- B2 MoW, neutral W vacancy, periodic cell with 32 atoms: r2SCAN meta-GGA mean radial shift ⟨Δr⟩ of the defect's first neighbours (negative if inward) -0.015 Å, largest displacement magnitude among host-lattice atoms 0.029 Å
- RhRu₅ in P6̄m2, neutral Ru vacancy (site 1 of 3), periodic cell with 54 atoms: r2SCAN meta-GGA mean radial shift ⟨Δr⟩ of the defect's first neighbours (negative if inward) -0.005 Å, largest displacement magnitude among host-lattice atoms 0.036 Å
- Zn₄Cd₂MgS₇ in Cm, neutral S vacancy (site 3 of 7), periodic cell with 28 atoms: HSE06 hybrid DFT mean radial shift ⟨Δr⟩ of the defect's first neighbours (negative if inward) -0.162 Å, largest displacement magnitude among host-lattice atoms 0.613 Å
- Ge₇S₂SeTe₄ in Cm, neutral S-on-Ge antisite (site 7 of 7), periodic cell with 42 atoms: DFT (PBEsol) mean radial shift ⟨Δr⟩ of the defect's first neighbours (negative if inward) 0.031 Å, largest displacement magnitude among host-lattice atoms 0.273 Å
- Zn₁₁Ca in I4₁/amd, neutral Zn vacancy (site 1 of 3), periodic cell with 24 atoms: r2SCAN meta-GGA mean radial shift ⟨Δr⟩ of the defect's first neighbours (negative if inward) -0.018 Å, largest displacement magnitude among host-lattice atoms 0.101 Å
- In₅Pd₁₁ in P2/m, neutral Pd vacancy (site 2 of 7), periodic cell with 32 atoms: r2SCAN meta-GGA mean radial shift ⟨Δr⟩ of the defect's first neighbours (negative if inward) -0.028 Å, largest displacement magnitude among host-lattice atoms 0.073 Å
- AlGa₇Sb₈ in Pmm2, neutral Ga vacancy (site 1 of 5), periodic cell with 32 atoms: r2SCAN meta-GGA mean radial shift ⟨Δr⟩ of the defect's first neighbours (negative if inward) -0.220 Å, largest displacement magnitude among host-lattice atoms 0.232 Å
- Zn₇MgS₅Se₃ in Cm, neutral Zn vacancy (site 5 of 7), periodic cell with 32 atoms: r2SCAN meta-GGA mean radial shift ⟨Δr⟩ of the defect's first neighbours (negative if inward) -0.002 Å, largest displacement magnitude among host-lattice atoms 0.101 Å